Calculated properties

Within r²SCAN+rVV10, CeLa₂Rb₃Te₆ [C2/m] is found to have a magnetisation of 0.024 T.